Computed values

* Ag2KSbS4 in I222: DFT (r2SCAN) theoretical density 4.09 g/cc, cohesive energy per atom 3.11 eV per atom
* Ir2BaRa6Te2 in P-3m1: r2SCAN+rVV10 theoretical density 6.86 g/cc, energy above the convex hull of competing phases 149 meV atom⁻¹, cohesive energy per atom 3.63 eV per atom, total DOS at the Fermi energy 0.71 per eV per atom
* Bi3Ni2TaO9 in P21/c: r2SCAN+U theoretical density 9.51 g/cc
* AlSiCN in P3m1: DFT (r2SCAN) theoretical density 3.24 g/cc, energy above the convex hull of competing phases 38 meV atom⁻¹, cohesive energy per atom 6.09 eV per atom
* Ge3As2Te3 in R3m: rev-vdW-DF2 theoretical density 5.99 g/cc, energy above the convex hull of competing phases 34 meV atom⁻¹
* BiPb4In in Amm2: DFT (r2SCAN) theoretical density 10.44 g/cc, energy above the convex hull of competing phases 71 meV atom⁻¹, cohesive energy per atom 2.62 eV per atom, total DOS at the Fermi energy 0.55 per eV per atom
* disilicon carbide in P42/ncm: DFT (r2SCAN) theoretical density 2.70 g/cc, energy above the convex hull of competing phases 231 meV atom⁻¹, cohesive energy per atom 5.62 eV per atom
* ordered Zr0.5Ti0.5N in R-3m: DFT-PBEsol theoretical density 6.57 g/cc, energy above the convex hull of competing phases 52 meV atom⁻¹, total DOS at the Fermi energy 0.38 per eV per atom
* ThV4O12 in Pbcn: DFT (r2SCAN) theoretical density 3.44 g/cc, energy above the convex hull of competing phases 32 meV atom⁻¹, cohesive energy per atom 6.25 eV per atom
* Cu2CaO2 in I41/amd: DFT (r2SCAN) theoretical density 5.07 g/cc, energy above the convex hull of competing phases 71 meV atom⁻¹, cohesive energy per atom 4.65 eV per atom
* BeB2O4 in P21/m: DFT (r2SCAN) theoretical density 3.15 g/cc, cohesive energy per atom 6.61 eV per atom
* magnesium germanium arsenide in I-42d: DFT (r2SCAN) theoretical density 4.16 g/cc, energy above the convex hull of competing phases 8 meV atom⁻¹, cohesive energy per atom 3.19 eV per atom
* Ti4Cu3Na5O12 in C2/m: r2SCAN+U theoretical density 4.18 g/cc, energy above the convex hull of competing phases 7 meV atom⁻¹
* FeB2O4 in I-42d: r2SCAN+U theoretical density 3.59 g/cc, energy above the convex hull of competing phases -3 meV atom⁻¹
* PaTh3C4 in C2/m: DFT-PBEsol theoretical density 11.33 g/cc, energy above the convex hull of competing phases 18 meV atom⁻¹, total DOS at the Fermi energy 0.61 per eV per atom
* HgBe5I12 in I222: DFT (r2SCAN) theoretical density 4.11 g/cc, energy above the convex hull of competing phases 19 meV atom⁻¹, cohesive energy per atom 2.52 eV per atom
* GaCu2O4 in R-3m: DFT (r2SCAN) theoretical density 6.00 g/cc, energy above the convex hull of competing phases 151 meV atom⁻¹, cohesive energy per atom 4.18 eV per atom, total DOS at the Fermi energy 0.32 per eV per atom
* GeAsTe3 in R3m: r2SCAN+rVV10 theoretical density 6.35 g/cc, energy above the convex hull of competing phases 33 meV atom⁻¹, cohesive energy per atom 2.92 eV per atom, total DOS at the Fermi energy 0.48 per eV per atom
* MgZr4N6 in C2/c: DFT (r2SCAN) theoretical density 5.55 g/cc, energy above the convex hull of competing phases 28 meV atom⁻¹, cohesive energy per atom 6.54 eV per atom
* Cr3VB8 in Cm: DFT (r2SCAN) theoretical density 5.13 g/cc, cohesive energy per atom 5.81 eV per atom, total DOS at the Fermi energy 0.306 per eV per atom
* zirconium triselenide in P21/m: r2SCAN+rVV10 theoretical density 5.66 g/cc, cohesive energy per atom 4.76 eV per atom
* Zn11Pb in I41/amd: DFT (r2SCAN) theoretical density 8.03 g/cc, cohesive energy per atom 1.55 eV per atom, total DOS at the Fermi energy 0.21 per eV per atom
* BaRb5CsSi8O20 in Pm: DFT (r2SCAN) theoretical density 3.38 g/cc, energy above the convex hull of competing phases 42 meV atom⁻¹, cohesive energy per atom 5.67 eV per atom
* NdLiTe5Se in P21/m: vdW-DF3-opt2 theoretical density 6.16 g/cc, energy above the convex hull of competing phases 66 meV atom⁻¹, total DOS at the Fermi energy 0.31 per eV per atom
* MoTa4TiAs6 in P-6m2: DFT (r2SCAN) theoretical density 10.62 g/cc, energy above the convex hull of competing phases 46 meV atom⁻¹, cohesive energy per atom 5.55 eV per atom, total DOS at the Fermi energy 0.31 per eV per atom
* NiRe3 in P63/mmc: DFT (r2SCAN) theoretical density 18.89 g/cc, energy above the convex hull of competing phases -100 meV atom⁻¹, cohesive energy per atom 6.94 eV per atom, total DOS at the Fermi energy 0.34 per eV per atom
* MgGaF3 in R3m: r2SCAN+rVV10 theoretical density 3.95 g/cc, energy above the convex hull of competing phases 194 meV atom⁻¹, cohesive energy per atom 4.42 eV per atom
* Sb2Te7 in C2/m, no spin: rev-vdW-DF2 theoretical density 6.57 g/cc, total DOS at the Fermi energy 0.422 per eV per atom
* CdNdPO in P4/nmm: DFT (r2SCAN) theoretical density 6.52 g/cc, energy above the convex hull of competing phases 11 meV atom⁻¹
* ZnAgPt2 in P4/mmm: DFT (r2SCAN) theoretical density 15.41 g/cc, cohesive energy per atom 4.25 eV per atom, total DOS at the Fermi energy 0.304 per eV per atom
* Sc3AsSe2 in Immm: DFT (r2SCAN) theoretical density 4.97 g/cc, energy above the convex hull of competing phases 6 meV atom⁻¹, total DOS at the Fermi energy 0.49 per eV per atom
* Zn3Tc2Ca in P6/mmm: DFT-PBEsol theoretical density 7.25 g/cc, energy above the convex hull of competing phases 275 meV atom⁻¹, total DOS at the Fermi energy 0.98 per eV per atom